At the r²SCAN level, a two-dimensional crystal of Sb2S2Te (R3m, no. 160) (1 layer) shows an electron effective mass of 0.19 m_0.
According to GGA-PBEsol, CsRbAg2SSe (Pm, no. 6) (remark: doubtful: it relaxed to a cell whose proportions differ from the given one's by over 8%) has an electron effective mass of 0.45 m_0.
According to r2SCAN+D3(BJ), a two-dimensional crystal of Bi2Sb4S3Te6 (Cm, no. 8) (1 layer) has an electron effective mass of 0.17 m_0.
According to HSE, ScGaAlP3 (C222, no. 21) has an electron effective mass of 0.57 m_0.
At the HISS level, Pb4SnSe2Te3 (Imm2, no. 44) shows an electron effective mass of 0.15 m_0.
At the GGA-PBEsol level, CsRbO (R3m) shows an electron effective mass of 0.36 m_0.
According to r2SCAN+D3(BJ)-ATM, a two-dimensional crystal of NbSe2Br2 (C2/m, no. 12) (2 layers) has an electron effective mass of 1.24 m_0.
At the r2SCAN+D3(BJ)-ATM+SOC level, a two-dimensional crystal of SnTeS4 (C2/m, no. 12) (5 layers) (remark: doubtful) shows an electron effective mass of 0.40 m_0.
At the rVV10 level, WMo2S4Te2 (Cm, no. 8) shows an electron effective mass of 0.65 m_0.
According to vdW-DF3-opt1, cesium dibromoiodate(I) (R-3m, no. 166) has an electron effective mass of 0.67 m_0.
At the GGA-PBEsol level, Cu6V2S4Te3Se (Cm, no. 8) (remark: doubtful) shows an electron effective mass of 1.33 m_0.
At the r²SCAN level, Ba2HfS2Se2 (I4/mmm, no. 139) (remark: doubtful) shows an electron effective mass of 0.28 m_0.
At the r²SCAN level, FeNb2O6 (C2/m) shows an electron effective mass of 1.85 m_0.
According to HSEsol, CsKCa2Sb2 (P4mm, no. 99) has an electron effective mass of 0.24 m_0.
According to r²SCAN, AgBi3O4Br2 (Amm2) has an electron effective mass of 0.43 m_0.
According to r²SCAN, HfSnS3Se (Imm2, no. 44) has an electron effective mass of 0.26 m_0.